First-principles data

a stack of MoSe2, WSe2 and WSe2 (bottom to top) in AbA BcB CaC stacking, sites lettered from the bottom, anions in capitals, strained to a common lattice by optB86b-vdW (remark: not checked against measurements) -> Ev vs. top-surface vacuum level -5.156 eV, E_CBM − E_vac (top side) -4.088 eV